Within HSE06, Fe4MnPd4Pt3 (space group Pmmm) (remark: not the ground state) is found to have a volume of 14.6 Å^3/atom.
Within r2SCAN, Fe3Ni5 (space group Cmmm) is found to have a volume of 11.0 Å^3/atom.
C9H8BrNO2 (space group P-1) (pressurized to 8 GPa) was studied in r2SCANh, where its computed band gap equals 2.08 eV.
CaCrO2 (space group P4/mmm) was studied in optB88-vdW (remark: not the ground state), where its net magnetic moment μ equals 0.75 μ_B/atom.